Computed values

According to r²SCAN+rVV10, B-site Al (site 4 of 5) in In<sub>2</sub>B<sub>5</sub>N<sub>7</sub> in Cm (substitution level 1/15) has an energy of substitution of -0.76 eV. According to DFT (LDA), a neutral missing Mn atom in Cs<sub>2</sub>MnSe<sub>2</sub> in Ibam (supercell of 30 atoms) (remark: not the ground state) has a cell spin magnetic moment of 23 Bohr magnetons and a maximum local spin moment of 4.592 Bohr magnetons. At the DFT-PBEsol level, W-site Sr in χ-WCo<sub>3</sub> (substitution level 1/6) shows a N(E) within ~0.4 eV of E<sub>F</sub> of 1.063 states/eV per atom, a cell spin magnetic moment of 0.001 Bohr magnetons, a maximum local spin moment of 0.000 Bohr magnetons and a spin polarization ratio near the Fermi energy of -0.36 %. At the r²SCAN+SOC level, a neutral Cd-on-Hg antisite in ordered Cd<sub>0.75</sub>Hg<sub>0.25</sub>Te in Pmm2 (32-site supercell, all Δμ = 0 relative to the elemental phases) (remark: doubtful: it includes the strain energy of another functional's geometry) shows an E<sub>form</sub> of -0.68 eV.